When a Cu2O3(010) slab in Fdd2 (8.9-Å-thick slab) is calculated with HISS, the calculated minimum vertical band gap is 2.147 eV.
We ran LDA on AlNiCuTi in F-43m and found that its reflectivity at 589 nm is 47.75 %, its refractive index at a wavelength of 589 nm is 3.110, its extinction coefficient k at 589 nm is 2.630, its refractive index at a wavelength of 193 nm is 1.463 and its extinction coefficient k at 193 nm is 2.191.
When the (001) surface of Ag2TeO3 in P21/c (10.8 Å film) is calculated with PBEsol, the surface energy is 0.4 J m⁻².
When Ge2Sn2SeSTe2 in Pm is calculated with PET-OMAD-S (machine-learned potential), the heat of formation is -0.3 eV/atom.
When Mg4ZnIn5 in P-1 is calculated with HSE06 (remark: doubtful: it includes the strain energy of another functional's geometry), the heat of formation is -0.1 eV/atom.
We ran PBE0 on Al4Te5S in Cm and found that its calculated band-gap energy is 2.9 eV.
We ran rMS-RPBEl on an Al3Zn2(0001) slab in P-3m1 (11.5-Å-thick slab) and found that its work function is 3.8 eV.
We ran MACE-MPA-0 (machine-learned potential) on AuNbTa in Ima2 and found that its maximum zone-centre phonon frequency ω_max of the modelled cell is 186.7 cm⁻¹ and its alloy formation enthalpy from the I4/mcm parent compounds Nb2Au and Ta2Au is -1.055 meV per atom.
When BiSb2As5Te6 in Pm is calculated with HSE06, the calculated band-gap energy is 0.0 eV.
We ran r2SCAN on neutral Au on the Pt site in AgAu4Pt in Cmmm (36-site supercell) and found that its mean outward relaxation of the nearest neighbours around the defect is 0.018 angstrom and its maximum host-atom displacement is 0.035 angstrom.
When a Bi substitutional on W (site 1 of 2) in MoW2TaP4 in P3m1 (1/8 substitution) is calculated with PBEsol+DMFT, the largest screened d-shell local moment in the paramagnetic phase is 0.082 Bohr magnetons and the largest instantaneous d-shell magnetic moment is 1.734 Bohr magnetons.
When Cd2SeTe in P3m1 is calculated with r2SCAN, the a-axis lattice constant is 4.486 angstrom and the unit cell dimension c is 7.341 angstrom.
We ran PET-OMat-S (machine-learned potential) on MnMoSc2 in P4mm and found that its heat of formation is 0.0 eV/atom.
We ran PBEsol on a Ni2Fe2Mn(0001) slab in R-3m (12.0-Å-thick slab) and found that its surface energy is 2.9 J m⁻².
When V2Ti3ZrC6 in C2/m is calculated with BLYP (remark: doubtful: it includes the strain energy of another functional's geometry), the heat of formation is -0.8 eV/atom.
We ran PBEsol on As substituting for Nb in cubic perovskite BaNbO3 in Pm-3m (1 in 7) and found that its ΔE_sub is 4.8 eV.
When Ga4CaO7 in C2/c is calculated with r²SCAN0, the calculated largest spacing between adjacent energy levels near the Fermi level is 5.567 eV and the calculated energy of the lowest unoccupied state relative to the highest occupied state is 5.567 eV.
When a (100) film of SrAu2Al2 (about 9 Å thick (on the ordered crystal's own axes), with Ge for the outermost Al) is calculated with r2SCAN, the work function is 4.0 eV.
We ran PBEsol on Al5Ni2Lu in Immm and found that its density of electronic states g(E) within roughly 0.4 eV on either side of the Fermi level is 0.332 states/eV per atom.
We ran rev-vdW-DF2 on a two-dimensional structure of Au2SbF8 in C2/m (1-layer-thick film) and found that its work function is 8.2 eV.
We ran LDA on a Te substitutional on S (site 5 of 5) in ZnCd2Mg2S5 in Imm2 (1/15 substitution) (remark: doubtful: it includes the strain energy of another functional's geometry) and found that its ΔE_sub is 1.3 eV.
When a neutral Zn vacancy defect in ZnPtCoMn in F-43m (32-site supercell) is calculated with PBEsol+DMFT, the largest screened d-shell local moment in the paramagnetic phase is 3.805 Bohr magnetons and the largest instantaneous d-shell magnetic moment is 3.918 Bohr magnetons.
We ran PET-MAD-S 1.6 (machine-learned potential) on Al8Ga4PtPdLa2 in I4/mmm and found that its modulus of rigidity (Hill average) is 55.30 GPa, its isotropic Young's modulus in the Voigt–Reuss–Hill (VRH) scheme is 136.7 GPa, its maximum zone-centre phonon frequency ω_max of the modelled cell is 333.8 cm⁻¹, its alloy formation enthalpy from the P4/mmm parent compounds LaPdGa2Al4 and LaPtGa2Al4 is 0.680 meV per atom, its polycrystalline Poisson's ratio ν (Hill average) is 0.236 and its polycrystalline longitudinal elastic wave velocity vl is 5.201 km/s.
When a NbTaHf2Ge2(100) slab in Immm (7.6-Å-thick slab) is calculated with PBEsol, the calculated band-gap energy is 0.0 eV.
We ran optB88-vdW on a Ti substitutional on Ta (next to 8 Mo and 6 Ta) in Mo5Ta3 in I4mm (1/12 substitution) (remark: doubtful: it includes the strain energy of another functional's geometry) and found that its ΔE_sub is 0.1 eV.
When a two-dimensional structure of Te2As2S in R-3m (1-layer-thick film) is calculated with LDA, the cleaving energy is 0.2 J m⁻².
When Al3CuRh2 in P4/mmm is calculated with PET-OMat-S (machine-learned potential) (remark: without LO-TO splitting), the top zone-centre optical mode is 354 cm⁻¹.
We ran r²SCAN+SOC on a P substitutional on Se (next to 6 Pb) in Pb5MgSSe5 in P2/m (1/10 substitution) (remark: doubtful: it includes the strain energy of another functional's geometry) and found that its ΔE_sub is 1.7 eV.
We ran r2SCAN on a Pt substitutional in α-Sn (1/32 substitution) and found that its a-axis lattice constant is 6.535 angstrom, its mean dopant-site bond length (CN = 4) is 2.593 angstrom and its per-atom volume change ΔV/V0 is -1.452 %.
We ran DD-RSH-CAM on NbLaMg2N4 in Pmn2_1 and found that its calculated largest spacing between adjacent energy levels near the Fermi level is 3.988 eV and its calculated energy of the lowest unoccupied state relative to the highest occupied state is 3.988 eV.
We ran HSE06 on Al2Ga2N3P in R3m and found that its density of electronic states g(E) within roughly 0.4 eV on either side of the Fermi level is 0.056 states/eV per atom.
When a HgYb(110) slab in Pm-3m (10.4-Å-thick slab) is calculated with PBEsol, the surface energy is 0.9 J m⁻².